First-principles data

GGA-PBEsol run on W2MoGeC4 (space group P3m1), -0.5% biaxial strain in the (11-20) plane finished: volume = 12.4 Å³/atom
PET-OMat-S (machine-learned potential) run on BaAu (space group R-3m) finished: formation energy = -0.63 eV/atom
r²SCAN run on CaInGe (space group P63/mmc) finished: formation energy = -0.38 eV/atom
GGA-PBEsol run on NaBa2AgBr6 (space group R3), external pressure of 2 GPa finished: theoretical smallest direct gap = 2.800 eV
SevenNet-0 (machine-learned potential) run on NbMoSi4 (space group P4/mmm) (remark: without LO-TO splitting) finished: highest zone-center phonon frequency = 330 cm-1
r²SCAN run on purple plague (AuAl2) (space group Fm-3m), -1.5% biaxial strain in the (111) plane, other dimensions held finished: lowest optical phonon at the zone centre (negative if imaginary) = 242.9 cm⁻¹
mBEEF run on CaRhAlSi2 (space group I-4m2) finished: density of states within about 0.2 eV of the Fermi level = 0.280 states/eV per atom
DFT-LDA run on TiTaW2 (space group F-43m) finished: formation energy = -0.06 eV/atom
WC run on MgCdSe2 (space group P1) finished: volume = 26.9 Å³/atom
MACE-MPA-0+D3(BJ) (machine-learned potential) run on InBPSb (space group R3m), uniaxial [0001] strain of -1.5% finished: energy relative to the unstrained cell = 1.892 meV/atom, uniaxial stress, positive in tension = -1.862 GPa
N12 run on CaZnAl (space group C2/m) finished: formation energy = -0.26 eV/atom
GGA-PBEsol run on Sc3Zn (space group I4/mmm) finished: lowest optical phonon at the zone centre (negative if imaginary) = 74.69 cm⁻¹